| Crystal | Space group | Case | Functional | Result |
|---|---|---|---|---|
| Ti6N5 | C2/m | - | r2SCAN meta-GGA | ρ(300 K) for 8 nm × 8 nm wire (r2SCAN, SOC-corrected where applicable) 52.4 μΩ·cm; Drude momentum relaxation time of electrons at 300 K in r2SCAN, with any spin-orbit coupling correction included 11.1 fs; electrical resistivity due to phonon scattering at 77 K in the Ziman approximation, using r2SCAN with any correction for spin-orbit interaction 1.90 μΩ·cm; Drude plasma energy at the r2SCAN level, with any correction for the spin-orbit interaction 3.41 eV; phonon-limited temperature coefficient of resistivity α (300 K) 0.481 % per K; maximum-to-minimum directional resistivity ratio from r2SCAN with any spin-orbit coupling correction 1.19 |
| CaNiBN | P4/nmm | - | r2SCAN meta-GGA | ρ(300 K) for 8 nm × 8 nm wire (r2SCAN, SOC-corrected where applicable) 53.2 μΩ·cm; Drude momentum relaxation time of electrons at 300 K in r2SCAN, with any spin-orbit coupling correction included 17.8 fs; electrical resistivity due to phonon scattering at 77 K in the Ziman approximation, using r2SCAN with any correction for spin-orbit interaction 3.36 μΩ·cm; Drude plasma energy at the r2SCAN level, with any correction for the spin-orbit interaction 2.41 eV; temperature coefficient of the phonon-limited resistivity at 300 K (r2SCAN, with any spin-orbit correction) 0.467 % per K; maximum-to-minimum directional resistivity ratio from r2SCAN with any spin-orbit coupling correction 13.95 |
| ScCu3Ga2 | P63/mmc | - | r2SCAN meta-GGA | ρ(300 K) for 8 nm × 8 nm wire (r2SCAN, SOC-corrected where applicable) 22.9 μΩ·cm; Drude momentum relaxation time of electrons at 300 K in r2SCAN, with any spin-orbit coupling correction included 13.0 fs; electron-phonon resistivity at 77 K in the Ziman approximation 2.58 μΩ·cm; Drude plasma energy at the r2SCAN level, with any correction for the spin-orbit interaction 4.92 eV; temperature coefficient of the phonon-limited resistivity at 300 K (r2SCAN, with any spin-orbit correction) 0.359 % per K; maximum-to-minimum directional resistivity ratio from r2SCAN with any spin-orbit coupling correction 3.77 |
| GaTi3N2 | P63/mmc | - | r2SCAN meta-GGA | ρ(300 K) for 8 nm × 8 nm wire (r2SCAN, SOC-corrected where applicable) 92.0 μΩ·cm; Drude momentum relaxation time of electrons at 300 K in r2SCAN, with any spin-orbit coupling correction included 8.4 fs; electrical resistivity due to phonon scattering at 77 K in the Ziman approximation, using r2SCAN with any correction for spin-orbit interaction 5.25 μΩ·cm; Drude plasma energy at the r2SCAN level, with any correction for the spin-orbit interaction 2.77 eV; phonon-limited temperature coefficient of resistivity α (300 K) 0.463 % per K; maximum-to-minimum directional resistivity ratio from r2SCAN with any spin-orbit coupling correction 1.10 |
| La3Pd4 | R-3 | - | r2SCAN meta-GGA | ρ(300 K) for 8 nm × 8 nm wire (r2SCAN, SOC-corrected where applicable) 71.8 μΩ·cm; Drude momentum relaxation time of electrons at 300 K in r2SCAN, with any spin-orbit coupling correction included 8.3 fs; electrical resistivity due to phonon scattering at 77 K in the Ziman approximation, using r2SCAN with any correction for spin-orbit interaction 20.23 μΩ·cm; Drude plasma energy at the r2SCAN level, with any correction for the spin-orbit interaction 2.55 eV; temperature coefficient of the phonon-limited resistivity at 300 K (r2SCAN, with any spin-orbit correction) 0.341 % per K; electrical resistivity anisotropy ratio (max/min) 2.45 |
| Li3CaGa2 | C2/m | - | r2SCAN meta-GGA | ρ(300 K) for 8 nm × 8 nm wire (r2SCAN, SOC-corrected where applicable) 31.8 μΩ·cm; Drude momentum relaxation time of electrons at 300 K in r2SCAN, with any spin-orbit coupling correction included 9.5 fs; electrical resistivity due to phonon scattering at 77 K in the Ziman approximation, using r2SCAN with any correction for spin-orbit interaction 7.35 μΩ·cm; Drude plasma energy at the r2SCAN level, with any correction for the spin-orbit interaction 3.62 eV; temperature coefficient of the phonon-limited resistivity at 300 K (r2SCAN, with any spin-orbit correction) 0.358 % per K; maximum-to-minimum directional resistivity ratio from r2SCAN with any spin-orbit coupling correction 3.45 |
| Ag2Pd15La2 | R-3m, No. 166 | - | r2SCAN meta-GGA | ρ(300 K) for 8 nm × 8 nm wire (r2SCAN, SOC-corrected where applicable) 74.1 μΩ·cm; Drude momentum relaxation time of electrons at 300 K in r2SCAN, with any spin-orbit coupling correction included 8.3 fs; electrical resistivity due to phonon scattering at 77 K in the Ziman approximation, using r2SCAN with any correction for spin-orbit interaction 12.30 μΩ·cm; Drude plasma energy at the r2SCAN level, with any correction for the spin-orbit interaction 3.16 eV; temperature coefficient of the phonon-limited resistivity at 300 K (r2SCAN, with any spin-orbit correction) 0.345 % per K; maximum-to-minimum directional resistivity ratio from r2SCAN with any spin-orbit coupling correction 1.21 |
| B2 rhodium aluminide | - | - | r2SCAN meta-GGA | ρ(300 K) for 8 nm × 8 nm wire (r2SCAN, SOC-corrected where applicable) 35.8 μΩ·cm; Drude scattering time τ at 300 K 46.8 fs; electrical resistivity due to phonon scattering at 77 K in the Ziman approximation, using r2SCAN with any correction for spin-orbit interaction 0.48 μΩ·cm; Drude plasma frequency calculated with r2SCAN 4.97 eV; temperature coefficient of the phonon-limited resistivity at 300 K (r2SCAN, with any spin-orbit correction) 0.391 % per K; maximum-to-minimum directional resistivity ratio from r2SCAN with any spin-orbit coupling correction 1.00 |
| Nb4SiC3 | P63/mmc | - | r2SCAN meta-GGA | ρ(300 K) for 8 nm × 8 nm wire (r2SCAN, SOC-corrected where applicable) 44.4 μΩ·cm; Drude momentum relaxation time of electrons at 300 K in r2SCAN, with any spin-orbit coupling correction included 5.5 fs; electrical resistivity due to phonon scattering at 77 K in the Ziman approximation, using r2SCAN with any correction for spin-orbit interaction 5.64 μΩ·cm; Drude plasma energy at the r2SCAN level, with any correction for the spin-orbit interaction 4.19 eV; temperature coefficient of the phonon-limited resistivity at 300 K (r2SCAN, with any spin-orbit correction) 0.415 % per K; electrical resistivity anisotropy ratio (max/min) 1.69 |
| niobium indium carbide MAX phase | - | - | r2SCAN meta-GGA | ρ(300 K) for 8 nm × 8 nm wire (r2SCAN, SOC-corrected where applicable) 32.7 μΩ·cm; Drude momentum relaxation time of electrons at 300 K in r2SCAN, with any spin-orbit coupling correction included 11.3 fs; electrical resistivity due to phonon scattering at 77 K in the Ziman approximation, using r2SCAN with any correction for spin-orbit interaction 2.82 μΩ·cm; Drude plasma energy at the r2SCAN level, with any correction for the spin-orbit interaction 4.24 eV; temperature coefficient of the phonon-limited resistivity at 300 K (r2SCAN, with any spin-orbit correction) 0.402 % per K; maximum-to-minimum directional resistivity ratio from r2SCAN with any spin-orbit coupling correction 2.03 |
| RhMo5V6 | Immm, No. 71 | - | r2SCAN meta-GGA | ρ(300 K) for 8 nm × 8 nm wire (r2SCAN, SOC-corrected where applicable) 20.0 μΩ·cm; Drude momentum relaxation time of electrons at 300 K in r2SCAN, with any spin-orbit coupling correction included 14.9 fs; electrical resistivity due to phonon scattering at 77 K in the Ziman approximation, using r2SCAN with any correction for spin-orbit interaction 1.00 μΩ·cm; Drude plasma energy at the r2SCAN level, with any correction for the spin-orbit interaction 5.53 eV; temperature coefficient of the phonon-limited resistivity at 300 K (r2SCAN, with any spin-orbit correction) 0.394 % per K; electrical resistivity anisotropy ratio (max/min) 1.19 |
| Pd2LaGe2 | I4/mmm, No. 139 | - | r2SCAN meta-GGA | ρ(300 K) for 8 nm × 8 nm wire (r2SCAN, SOC-corrected where applicable) 24.4 μΩ·cm; Drude momentum relaxation time of electrons at 300 K in r2SCAN, with any spin-orbit coupling correction included 6.5 fs; electron-phonon resistivity at 77 K in the Ziman approximation 5.92 μΩ·cm; Drude plasma energy at the r2SCAN level, with any correction for the spin-orbit interaction 5.17 eV; temperature coefficient of the phonon-limited resistivity at 300 K (r2SCAN, with any spin-orbit correction) 0.345 % per K; maximum-to-minimum directional resistivity ratio from r2SCAN with any spin-orbit coupling correction 2.44 |
| Nb3Se2 | I4/mmm, No. 139 | - | r2SCAN meta-GGA | ρ(300 K) for 8 nm × 8 nm wire (r2SCAN, SOC-corrected where applicable) 32.0 μΩ·cm; Drude momentum relaxation time of electrons at 300 K in r2SCAN, with any spin-orbit coupling correction included 10.6 fs; electrical resistivity due to phonon scattering at 77 K in the Ziman approximation, using r2SCAN with any correction for spin-orbit interaction 4.09 μΩ·cm; Drude plasma frequency calculated with r2SCAN 4.10 eV; temperature coefficient of the phonon-limited resistivity at 300 K (r2SCAN, with any spin-orbit correction) 0.364 % per K; maximum-to-minimum directional resistivity ratio from r2SCAN with any spin-orbit coupling correction 21.37 |
| Ga4LaCa2 | Immm, No. 71 | - | r2SCAN meta-GGA | ρ(300 K) for 8 nm × 8 nm wire (r2SCAN, SOC-corrected where applicable) 52.1 μΩ·cm; Drude momentum relaxation time of electrons at 300 K in r2SCAN, with any spin-orbit coupling correction included 10.5 fs; electrical resistivity due to phonon scattering at 77 K in the Ziman approximation, using r2SCAN with any correction for spin-orbit interaction 10.81 μΩ·cm; Drude plasma frequency calculated with r2SCAN 2.84 eV; temperature coefficient of the phonon-limited resistivity at 300 K (r2SCAN, with any spin-orbit correction) 0.351 % per K; maximum-to-minimum directional resistivity ratio from r2SCAN with any spin-orbit coupling correction 5.09 |
| D019 yttrium trialuminide | - | - | r2SCAN meta-GGA | ρ(300 K) for 8 nm × 8 nm wire (r2SCAN, SOC-corrected where applicable) 15.8 μΩ·cm; Drude momentum relaxation time of electrons at 300 K in r2SCAN, with any spin-orbit coupling correction included 16.1 fs; electron-phonon resistivity at 77 K in the Ziman approximation 1.70 μΩ·cm; Drude plasma energy at the r2SCAN level, with any correction for the spin-orbit interaction 4.45 eV; temperature coefficient of the phonon-limited resistivity at 300 K (r2SCAN, with any spin-orbit correction) 0.392 % per K; maximum-to-minimum directional resistivity ratio from r2SCAN with any spin-orbit coupling correction 2.48 |
| Ti2Sc2N3 | C2/m, No. 12 | - | r2SCAN meta-GGA | ρ(300 K) for 8 nm × 8 nm wire (r2SCAN, SOC-corrected where applicable) 54.0 μΩ·cm; Drude scattering time τ at 300 K 15.6 fs; electrical resistivity due to phonon scattering at 77 K in the Ziman approximation, using r2SCAN with any correction for spin-orbit interaction 1.95 μΩ·cm; Drude plasma frequency calculated with r2SCAN 2.65 eV; temperature coefficient of the phonon-limited resistivity at 300 K (r2SCAN, with any spin-orbit correction) 0.481 % per K; maximum-to-minimum directional resistivity ratio from r2SCAN with any spin-orbit coupling correction 1.83 |
| TmLa2Si2 | P4/mbm, No. 127 | - | r2SCAN meta-GGA | ρ(300 K) for 8 nm × 8 nm wire (r2SCAN, SOC-corrected where applicable) 160.6 μΩ·cm; Drude momentum relaxation time of electrons at 300 K in r2SCAN, with any spin-orbit coupling correction included 7.1 fs; electrical resistivity due to phonon scattering at 77 K in the Ziman approximation, using r2SCAN with any correction for spin-orbit interaction 22.54 μΩ·cm; Drude plasma energy at the r2SCAN level, with any correction for the spin-orbit interaction 2.32 eV; phonon-limited temperature coefficient of resistivity α (300 K) 0.361 % per K; maximum-to-minimum directional resistivity ratio from r2SCAN with any spin-orbit coupling correction 1.02 |
| GaNi2Dy | Pna2_1, No. 33 | spin-orbit: if heavy | r2SCAN meta-GGA | ρ(300 K) for 8 nm × 8 nm wire (r2SCAN, SOC-corrected where applicable) 84.5 μΩ·cm |
| GaCuNb | Amm2, No. 38 | - | r2SCAN meta-GGA | ρ(300 K) for 8 nm × 8 nm wire (r2SCAN, SOC-corrected where applicable) 60.8 μΩ·cm; Drude momentum relaxation time of electrons at 300 K in r2SCAN, with any spin-orbit coupling correction included 19.0 fs; electrical resistivity due to phonon scattering at 77 K in the Ziman approximation, using r2SCAN with any correction for spin-orbit interaction 4.41 μΩ·cm; Drude plasma energy at the r2SCAN level, with any correction for the spin-orbit interaction 2.78 eV; temperature coefficient of the phonon-limited resistivity at 300 K (r2SCAN, with any spin-orbit correction) 0.370 % per K; electrical resistivity anisotropy ratio (max/min) 1.06 |
| Ba2KO | Cmme, No. 67 | - | r2SCAN meta-GGA | ρ(300 K) for 8 nm × 8 nm wire (r2SCAN, SOC-corrected where applicable) 44.9 μΩ·cm; Drude momentum relaxation time of electrons at 300 K in r2SCAN, with any spin-orbit coupling correction included 32.6 fs; electrical resistivity due to phonon scattering at 77 K in the Ziman approximation, using r2SCAN with any correction for spin-orbit interaction 5.11 μΩ·cm; Drude plasma energy at the r2SCAN level, with any correction for the spin-orbit interaction 2.48 eV; temperature coefficient of the phonon-limited resistivity at 300 K (r2SCAN, with any spin-orbit correction) 0.351 % per K; electrical resistivity anisotropy ratio (max/min) 1.51 |
| Sc3NbPd12 | P4/mmm | - | r2SCAN meta-GGA | ρ(300 K) for 8 nm × 8 nm wire (r2SCAN, SOC-corrected where applicable) 23.0 μΩ·cm; Drude momentum relaxation time of electrons at 300 K in r2SCAN, with any spin-orbit coupling correction included 36.1 fs; electrical resistivity due to phonon scattering at 77 K in the Ziman approximation, using r2SCAN with any correction for spin-orbit interaction 1.85 μΩ·cm; Drude plasma energy at the r2SCAN level, with any correction for the spin-orbit interaction 3.35 eV; phonon-limited temperature coefficient of resistivity α (300 K) 0.362 % per K; maximum-to-minimum directional resistivity ratio from r2SCAN with any spin-orbit coupling correction 1.41 |
| Ti6ON2 | Pnnm, No. 58 | spin-orbit: if heavy | r2SCAN meta-GGA | ρ(300 K) for 8 nm × 8 nm wire (r2SCAN, SOC-corrected where applicable) 30.2 μΩ·cm |
| vanadium aluminum carbide MAX phase | - | spin-orbit: if heavy | r2SCAN meta-GGA | ρ(300 K) for 8 nm × 8 nm wire (r2SCAN, SOC-corrected where applicable) 22.0 μΩ·cm |
| Zn9Pd2Ca3 | Immm, No. 71 | - | r2SCAN meta-GGA | ρ(300 K) for 8 nm × 8 nm wire (r2SCAN, SOC-corrected where applicable) 28.3 μΩ·cm; Drude momentum relaxation time of electrons at 300 K in r2SCAN, with any spin-orbit coupling correction included 9.0 fs; electrical resistivity due to phonon scattering at 77 K in the Ziman approximation, using r2SCAN with any correction for spin-orbit interaction 4.37 μΩ·cm; Drude plasma energy at the r2SCAN level, with any correction for the spin-orbit interaction 4.85 eV; temperature coefficient of the phonon-limited resistivity at 300 K (r2SCAN, with any spin-orbit correction) 0.350 % per K; electrical resistivity anisotropy ratio (max/min) 1.83 |
| ZnZr3B | Cmcm, No. 63 | - | r2SCAN meta-GGA | ρ(300 K) for 8 nm × 8 nm wire (r2SCAN, SOC-corrected where applicable) 60.1 μΩ·cm; Drude momentum relaxation time of electrons at 300 K in r2SCAN, with any spin-orbit coupling correction included 8.8 fs; electrical resistivity due to phonon scattering at 77 K in the Ziman approximation, using r2SCAN with any correction for spin-orbit interaction 14.37 μΩ·cm; Drude plasma energy at the r2SCAN level, with any correction for the spin-orbit interaction 2.56 eV; temperature coefficient of the phonon-limited resistivity at 300 K (r2SCAN, with any spin-orbit correction) 0.367 % per K; electrical resistivity anisotropy ratio (max/min) 2.82 |
| RuZr4 | I4/m, No. 87 | - | r2SCAN meta-GGA | ρ(300 K) for 8 nm × 8 nm wire (r2SCAN, SOC-corrected where applicable) 47.6 μΩ·cm; Drude momentum relaxation time of electrons at 300 K in r2SCAN, with any spin-orbit coupling correction included 4.8 fs; electrical resistivity due to phonon scattering at 77 K in the Ziman approximation, using r2SCAN with any correction for spin-orbit interaction 9.96 μΩ·cm; Drude plasma energy at the r2SCAN level, with any correction for the spin-orbit interaction 4.21 eV; temperature coefficient of the phonon-limited resistivity at 300 K (r2SCAN, with any spin-orbit correction) 0.354 % per K; electrical resistivity anisotropy ratio (max/min) 1.85 |
| Sc2TiN3 | I4/mmm | - | r2SCAN meta-GGA | ρ(300 K) for 8 nm × 8 nm wire (r2SCAN, SOC-corrected where applicable) 25.4 μΩ·cm; Drude momentum relaxation time of electrons at 300 K in r2SCAN, with any spin-orbit coupling correction included 10.6 fs; electrical resistivity due to phonon scattering at 77 K in the Ziman approximation, using r2SCAN with any correction for spin-orbit interaction 1.50 μΩ·cm; Drude plasma energy at the r2SCAN level, with any correction for the spin-orbit interaction 5.00 eV; temperature coefficient of the phonon-limited resistivity at 300 K (r2SCAN, with any spin-orbit correction) 0.447 % per K; maximum-to-minimum directional resistivity ratio from r2SCAN with any spin-orbit coupling correction 1.44 |
| Pd2B | Pnnm, No. 58 | - | r2SCAN meta-GGA | ρ(300 K) for 8 nm × 8 nm wire (r2SCAN, SOC-corrected where applicable) 18.0 μΩ·cm; Drude momentum relaxation time of electrons at 300 K in r2SCAN, with any spin-orbit coupling correction included 12.8 fs; electrical resistivity due to phonon scattering at 77 K in the Ziman approximation, using r2SCAN with any correction for spin-orbit interaction 2.11 μΩ·cm; Drude plasma energy at the r2SCAN level, with any correction for the spin-orbit interaction 5.84 eV; temperature coefficient of the phonon-limited resistivity at 300 K (r2SCAN, with any spin-orbit correction) 0.369 % per K; maximum-to-minimum directional resistivity ratio from r2SCAN with any spin-orbit coupling correction 2.96 |
| B1 yttrium monosulfide | - | - | r2SCAN meta-GGA | ρ(300 K) for 8 nm × 8 nm wire (r2SCAN, SOC-corrected where applicable) 32.3 μΩ·cm; Drude momentum relaxation time of electrons at 300 K in r2SCAN, with any spin-orbit coupling correction included 4.4 fs; electrical resistivity due to phonon scattering at 77 K in the Ziman approximation, using r2SCAN with any correction for spin-orbit interaction 4.20 μΩ·cm; Drude plasma energy at the r2SCAN level, with any correction for the spin-orbit interaction 6.89 eV; temperature coefficient of the phonon-limited resistivity at 300 K (r2SCAN, with any spin-orbit correction) 0.356 % per K; maximum-to-minimum directional resistivity ratio from r2SCAN with any spin-orbit coupling correction 1.00 |
| CdPd2Ca2 | C2/c, No. 15 | - | r2SCAN meta-GGA | ρ(300 K) for 8 nm × 8 nm wire (r2SCAN, SOC-corrected where applicable) 35.9 μΩ·cm; Drude momentum relaxation time of electrons at 300 K in r2SCAN, with any spin-orbit coupling correction included 17.6 fs; electrical resistivity due to phonon scattering at 77 K in the Ziman approximation, using r2SCAN with any correction for spin-orbit interaction 3.13 μΩ·cm; Drude plasma energy at the r2SCAN level, with any correction for the spin-orbit interaction 4.16 eV; temperature coefficient of the phonon-limited resistivity at 300 K (r2SCAN, with any spin-orbit correction) 0.349 % per K; maximum-to-minimum directional resistivity ratio from r2SCAN with any spin-orbit coupling correction 1.61 |
| Cu4LaCa | Imm2, No. 44 | spin-orbit: if heavy | r2SCAN meta-GGA | ρ(300 K) for 8 nm × 8 nm wire (r2SCAN, SOC-corrected where applicable) 33.4 μΩ·cm |
| Cu3Si | P63/mmc | - | r2SCAN meta-GGA | ρ(300 K) for 8 nm × 8 nm wire (r2SCAN, SOC-corrected where applicable) 14.1 μΩ·cm; Drude momentum relaxation time of electrons at 300 K in r2SCAN, with any spin-orbit coupling correction included 14.7 fs; electrical resistivity due to phonon scattering at 77 K in the Ziman approximation, using r2SCAN with any correction for spin-orbit interaction 0.81 μΩ·cm; Drude plasma energy at the r2SCAN level, with any correction for the spin-orbit interaction 7.41 eV; temperature coefficient of the phonon-limited resistivity at 300 K (r2SCAN, with any spin-orbit correction) 0.376 % per K; electrical resistivity anisotropy ratio (max/min) 1.18 |